First-principles data

We ran SCAN+rVV10 on RuN2 (Pnnm) and found that its volume is 8.9 A^3/atom.
When Tl2MgCaI6 (Pm, #6) is calculated with rVV10, the electron band mass is 0.56 m₀.
We ran PBEsol on La2SeSHF (P3m1, #156) ((1,1) superlattice) and found that its volume is 18.9 A^3/atom.
We ran vdW-DF3-opt1 on Zn2MgSbS4 (I-42m, #121) and found that its calculated energy band gap is 0.00 eV.
When Zr6C2B (P-31m, #162) is calculated with MACE-MPA-0 (machine-learned potential), the formation enthalpy is -0.54 eV atom⁻¹.
We ran AM05 on In2TlCsBr4 (P2/m, #10) (remark: doubtful) and found that its hole effective mass (harmonic mean over directions) is 1.148 m₀.
When AuFePd2 (P4/mmm, #123) is calculated with EAM (force field) (remark: without LO-TO splitting), the ω_max(Γ) is 228 cm⁻¹.
We ran Stillinger-Weber (force field) on ZnHgCd2Te2SeS (Pmm2, #25) and found that its Voigt–Reuss–Hill shear modulus is 23.72 GPa, its Hill-averaged Young's modulus is 62.16 GPa, its highest Γ-point phonon frequency of the simulation cell is 400.0 cm⁻¹, its energy relative to the composition-weighted average of Cd2HgZnSe3S and Cd2HgZnTe3S in their Pmm2 forms is 8.929 meV per atom, its Poisson's ratio from the Hill-averaged bulk and shear moduli is 0.310 and its isotropic aggregate VP is 3.718 km/s.
We ran r2SCAN on TaLaSr2O6 (C2/m, #12) and found that its formation enthalpy is -3.36 eV atom⁻¹.
We ran DD-RSH-CAM on Al2GaPAs2 (I-4m2, #119) ((001) biaxial strain, ε = +3.6%) and found that its calculated Eg (direct) is 1.673 eV.
When CsBrCl2 (R-3m, #166) is calculated with vdW-DF2, the hole effective mass (harmonic mean over directions) is 2.287 m₀, the Voigt–Reuss–Hill shear modulus is 6.70 GPa, the Hill-averaged Young's modulus is 17.45 GPa, the stiffness matrix element C11 is 25.19 GPa and the stiffness matrix element C12 is 10.86 GPa.
When Mg3Cd3Se5Te (P3m1, #156) is calculated with HSE06, the calculated Eg (direct) is 1.798 eV.
We ran PBEsol on ReRbCl6 (R-3, #148) ((10-10) biaxial strain, ε = -0.5%) and found that its electronic DOS in a window of about ±0.2 eV centered on the Fermi energy is 0.564 states/eV per atom, its spin polarisation of the electronic states near the Fermi level is 99.97 %, its highest spin moment of any atom is 1.252 Bohr magnetons, its energy difference ΔE with respect to the unstrained lattice is 0.078 meV per atom and its average in-plane stress (tensile positive) is -0.112 GPa.
We ran PBEsol on Al2ZnCu3 (P4/mmm, #123) (remark: without LO-TO splitting) and found that its ω_max(Γ) is 329 cm⁻¹.
We ran r2SCAN on Sr4B2O6BrCl (P3m1, #156) (cell parameters taken from Ba4B2O6BrCl) and found that its ⟨dNN⟩ is 2.001 Å and its average distance from the Sr site to its first coordination shell is 2.721 Å.
We ran PBEsol on HgCd3Se4 (R3m, #160) (cell parameters taken from Cd3HgS4) (remark: without LO-TO splitting) and found that its ω_max(Γ) is 230 cm⁻¹.
We ran HSE12s on Ga4NPAs2 (P-42m, #111) (remark: doubtful) and found that its calculated Eg (direct) is 0.436 eV.
When Al2GaBSb4 (R3m, #160) is calculated with PET-OMat-S (machine-learned potential), the stiffness matrix element C44 is 27.88 GPa, the Poisson's ratio from the Hill-averaged bulk and shear moduli is 0.264, the hardness (Vickers, empirical estimate) is 4.537 GPa, the isotropic aggregate VP is 4.444 km/s, the polycrystalline transverse sound velocity is 2.518 km/s and the Debye temperature derived from elastic moduli is 277.1 K.
We ran PET-MAD-S 1.6 (machine-learned potential) on Rb2Mg2PBi (P4mm) and found that its minimum optical phonon frequency ω_min at the Γ point (imaginary modes negative) is 60.95 cm⁻¹, its average κL at room temperature is 2.498 W/(m K), its lattice thermal conductivity κ⊥ (normal to c) at room temperature is 3.245 W/(m K), its c-axis lattice thermal conductivity at room temperature is 1.004 W/(m K) and its directionally averaged lattice thermal conductivity at room temperature without isotope scattering is 2.525 W/(m K).
When Mg3BN3 (P4/mmm, #123) ((001) biaxial strain, ε = -2%) is calculated with PET-MAD-S 1.6 (machine-learned potential), the average κL at room temperature is 21.73 W/(m K), the lattice thermal conductivity κ⊥ (normal to c) at room temperature is 25.60 W/(m K), the c-axis lattice thermal conductivity at room temperature is 14.00 W/(m K) and the directionally averaged lattice thermal conductivity at room temperature without isotope scattering is 22.68 W/(m K).
We ran PBEsol+SOC on WVZr2 (R-3m, #166) and found that its magnetic moment is 0.00 μ_B/atom.
When Y2ScPt6Pd3 (C2/m) (+1.5% biaxial strain in the (010) plane) is calculated with r2SCAN (remark: without LO-TO splitting), the ω_max(Γ) is 204 cm⁻¹.
When Nb2Se3 (P21/m) is calculated with PET-OMAD-S (machine-learned potential), the B0 is 83 GPa.
When Sn2CdPbSb4 (I-4, #82) is calculated with rSCAN, the electronic DOS in a window of about ±0.2 eV centered on the Fermi energy is 0.317 states/eV per atom.
When V3W5 (Im-3m) (-0.75% biaxial strain in the (110) plane) is calculated with HSE06, the volume is 14.6 A^3/atom.
We ran HSE06 on ZrRuAl (Cmcm) and found that its electronic DOS in a window of about ±0.2 eV centered on the Fermi energy is 0.403 states/eV per atom.
When Na2K3RbAs2 (P3m1, #156) (-3% strain applied along the [11-20] axis) is calculated with PBEsol (remark: without LO-TO splitting), the ω_max(Γ) is 177 cm⁻¹.
We ran r2SCAN on CdSiN2 (R-3m, #166) and found that its volume is 15.5 A^3/atom.
We ran HSEsol on ScMgNO (P4/mmm, #123) (5 GPa) and found that its volume is 10.1 A^3/atom.
When CuV3 (Cmmm, #65) (20 GPa) is calculated with LDA, the volume is 11.2 A^3/atom.
We ran SevenNet-l3i5 (machine-learned potential) on Tl2ThF6 (P-62m, #189) and found that its Voigt–Reuss–Hill shear modulus is 10.03 GPa, its Hill-averaged Young's modulus is 27.94 GPa, its stiffness matrix element C11 is 53.41 GPa, its stiffness matrix element C12 is 43.32 GPa, its stiffness matrix element C13 is 24.12 GPa and its stiffness matrix element C33 is 104.6 GPa.
When Ta2VN3 (R32, #155) is calculated with HSE12, the minimum optical phonon frequency ω_min at the Γ point (imaginary modes negative) is 238.7 cm⁻¹.